[DFT (PBEsol)] ordered Zr0.5Ti0.5Si (010) surface (Pmn21, #31), 6.7 Å thick: surface energy = 2.64 J m-2
[PW91] Fe1 Ga2 Pt1 (110) surface (P4/mmm, #123), 8.4 Å thick (remark: doubtful: it includes the strain energy of another functional's geometry): surface energy = 1.10 J m-2
[PET-OMAD-S (machine-learned potential)] Cd1 Li1 (001) surface (Fd-3m, #227), 11.3 Å thick: surface energy = 0.80 J m-2
[PET-OMat-S (machine-learned potential)] alpha-Bi2Pd (001) surface, 11.2 Å thick: surface energy = 0.33 J m-2